Computed values

According to G0W0@ωB97X-D3(BJ)//ωB97X-D3(BJ), gaseous Se(SH)2 (name: bis(sulfanyl)selenium) (remark: not checked against measurements) has a binding energy of occupied level 8 (counted from the highest, with levels of like energy grouped) of 20.1 eV, a binding energy of occupied level 9 (counted from the highest, with levels of like energy grouped) of 23.0 eV and a binding energy of occupied level 10 (counted from the highest, with levels of like energy grouped) of 24.9 eV.
At the G0W0@ωB97X-D3(BJ)//ωB97X-D3(BJ) level, gaseous SnCl2(NCMe) (name: (acetonitrile)dichlorotin) (remark: not checked against measurements) shows a binding energy of occupied level 8 (counted from the highest, with levels of like energy grouped) of 14.4 eV, a binding energy of occupied level 9 (counted from the highest, with levels of like energy grouped) of 15.9 eV, a binding energy of occupied level 10 (counted from the highest, with levels of like energy grouped) of 16.7 eV, a binding energy of occupied level 11 (counted from the highest, with levels of like energy grouped) of 18.0 eV, a binding energy of occupied level 12 (counted from the highest, with levels of like energy grouped) of 23.7 eV and a binding energy of occupied level 13 (counted from the highest, with levels of like energy grouped) of 24.2 eV.